We ran DFT-HSE06 on GaNb3O9 (gallium niobium oxide) (Pmc21) and found that its calculated energy gap is 4.05 eV.

We ran DFT-HSE06 on neodymium disilicate (P21/c) (remark: 4f levels left out) and found that its calculated energy gap is 6.37 eV.

When Mn3ReO6 (manganese rhenium oxide) (P1) is calculated with r²SCAN+U, the calculated energy gap is 0.00 eV.

We ran DFT-HSE06 on FeAuBrCl3 (P1) and found that its calculated energy gap is 2.48 eV.

When Sr4Ce3PuN8 (strontium cerium plutonium nitride) (R-3m) is calculated with DFT-r2SCAN, the calculated energy gap is 0.73 eV.

We ran DFT-r2SCAN on Rb2GdF6 (rubidium gadolinium fluoride) (P-62m) and found that its calculated energy gap is 0.00 eV.

When SrUO4 (R-3m) is calculated with DFT-HSE06, the calculated energy gap is 3.55 eV.

We ran DFT-HSE06 on Li2PaTiS4 (lithium protactinium titanium sulfide) (P2/m) and found that its calculated energy gap is 0.69 eV.

When Li4MnV3(PO4)4 (Pm) is calculated with DFT-HSE06, the calculated energy gap is 3.94 eV.

When K3Np2ZrS6 (potassium neptunium zirconium sulfide) (C2/m) is calculated with DFT-HSE06, the calculated energy gap is 0.17 eV.

We ran r²SCAN+rVV10 on Cu2Nb3S6 (copper niobium sulfide) (P3m1) and found that its calculated energy gap is 0.00 eV.

When Ca4AuN2 (calcium gold nitride) (Cmcm) is calculated with DFT-HSE06, the calculated energy gap is 0.00 eV.

When Na3LaNd2Te6 (C2/m) is calculated with DFT-HSE06 (remark: 4f levels left out), the calculated energy gap is 1.83 eV.

When InIBr (C2) is calculated with r²SCAN+rVV10, the calculated energy gap is 2.26 eV.

We ran DFT-r2SCAN on Sr2Pt4SnSi3 (strontium platinum tin silicide) (P-4m2) and found that its calculated energy gap is 0.00 eV.

We ran DFT-HSE06 on NiSbSe (P213) and found that its calculated energy gap is 0.00 eV.